First-principles data

Task: estimate the r2SCAN+U result for cobalt iron scandium oxide (CoFe$_{3}$Sc$_{2}$O$_{8}$) (space group Imm2).
Answer: ΔE$_{f}$ -2.4 eV per atom

Task: estimate the PBE result for Te (space group Cmcm).
Answer: ΔE$_{f}$ 0.1 eV per atom
When Te (amorphous) is measured, the formation enthalpy is 2.7 kcal/mol (298 K, amorphous precipitate).

Task: estimate the r²SCAN result for Rh2IrSb3Te3 (space group P21).
Answer: ΔE$_{f}$ -0.5 eV per atom

Task: estimate the r2SCAN+rVV10 result for thorium tin selenide (Th$_{3}$SnSe$_{7}$) (space group Pm).
Answer: ΔE$_{f}$ -1.7 eV per atom

Q: What does r2SCAN+U give for aluminum chromium fluoride (AlCrF$_{5}$) (space group P$\bar{1}$)?
A: The ΔE$_{f}$ is -3.3 eV per atom.

Task: estimate the r2SCAN+U result for cerium ytterbium oxide (CeYb$_{4}$O$_{5}$) (space group I4/m).
Answer: ΔE$_{f}$ -3.2 eV per atom

Task: estimate the r2SCAN+rVV10 result for La(OH)3·5H2O (space group Cm).
Answer: ΔE$_{f}$ -1.3 eV per atom

Q: What does HSE06 give for potassium cobalt oxide (K$_{2}$CoO$_{3}$) (space group C2/m)?
A: The ΔE$_{f}$ is -1.3 eV per atom.

Task: estimate the r2SCAN+rVV10 result for manganese tantalum sulfide (MnTa$_{3}$S$_{6}$) (space group P6$_{3}$22).
Answer: ΔE$_{f}$ -1.3 eV per atom

Task: estimate the r²SCAN result for BaBi$_{2}$ intermetallic (space group P2$_{1}$/m).
Answer: ΔE$_{f}$ -0.8 eV per atom

Task: estimate the r²SCAN result for CdUF6 (space group P21/m).
Answer: ΔE$_{f}$ -3.5 eV per atom

Task: estimate the PBE result for titanium bismuth antimonide (Ti$_{6}$BiSb) (space group P$\bar{4}$m2).
Answer: ΔE$_{f}$ -0.2 eV per atom

Task: estimate the r²SCAN result for CeAuGa intermetallic (space group Imm2).
Answer: ΔE$_{f}$ -0.9 eV per atom

Q: What does PBE give for BaVTe3 (space group P63/mmc)?
A: The ΔE$_{f}$ is -0.8 eV per atom.

Task: estimate the r²SCAN result for Cu$_{2}$Li$_{2}$GeO$_{5}$ (space group C2).
Answer: ΔE$_{f}$ -1.4 eV per atom

Task: estimate the r²SCAN result for Fe$_{2}$KAsS$_{2}$ (space group Cmcm).
Answer: ΔE$_{f}$ -0.7 eV per atom

Task: estimate the r²SCAN result for lithium nitride (LiN) (space group Pmmm).
Answer: ΔE$_{f}$ -0.4 eV per atom

Task: estimate the r2SCANh result for TaNSe (space group P2$_{1}$3).
Answer: ΔE$_{f}$ -1.0 eV per atom

Task: estimate the r²SCAN result for neptunium silver gold germanide (Np$_{2}$AgAu$_{3}$Ge$_{4}$) (space group P$\bar{4}$m2).
Answer: ΔE$_{f}$ -0.4 eV per atom

Task: estimate the r2SCAN+rVV10 result for CsLiHg2Br6 (space group I4/mcm).
Answer: ΔE$_{f}$ -1.0 eV per atom

Task: estimate the r2SCAN+rVV10 result for thallium actinium telluride (TlAcTe$_{2}$) (space group P4/mmm).
Answer: ΔE$_{f}$ -1.2 eV per atom

Task: estimate the PBE0 result for potassium magnesium carbonate (K$_{2}$Mg(CO$_{3}$)$_{2}$) (space group R$\bar{3}$m).
Answer: ΔE$_{f}$ -2.0 eV per atom

Q: What does rev-vdW-DF2 give for mercury dihydride (HgH$_{2}$) (space group Cmc2$_{1}$)?
A: The ΔE$_{f}$ is 0.4 eV per atom.

Q: What does r²SCAN give for Li2AuF5 (space group C2/m)?
A: The ΔE$_{f}$ is -2.1 eV per atom.